First-principles data

methylated amorphous SiO2 (a model of SiOCH), with 2.8 Si-CH3 and 1.4 OH per nm², reaction O-H* + Ru(chd)(CO)3 → O-Ru(CO)3(chd·H)* (Ru(chd)(CO)3 = tricarbonyl(1,3-cyclohexadiene)ruthenium), 1.45 nm² cell; optB88-vdW//r2SCAN+rVV10 (remark: r2SCAN+rVV10 missed its lab check on barriers; one patch of a glass that a learned potential made; the slab may have a lower form); activation barrier (from the adsorbed state) 1.22 eV; transition-state energy (relative to the separated reactants) 0.37 eV
H/Si(001)-(2×1), H-covered everywhere but the reaction site, reaction Cl* + H* → HCl(g) (recombinative desorption) with one atom from each of two neighbouring top atoms that aren't dimerised (SiH-Cl and SiH-H), 2.36 nm² cell; r2SCAN+rVV10 (remark: this method missed its lab check on barriers; a lower path may exist); activation barrier 2.11 eV; reverse barrier (from the adsorbed products) 1.30 eV